Computed values

Zr2RuZn [P4/mmm] / TASK (remark: doubtful) / mean Fermi velocity: 3.800 10⁵ m/s